Simulation summary

a single Mo adatom on Cu(111) under 1.5% of biaxial compression was studied in PBEsol (remark: not checked against measurements), where its E_d (hopping, easiest direction) equals 0.019 eV.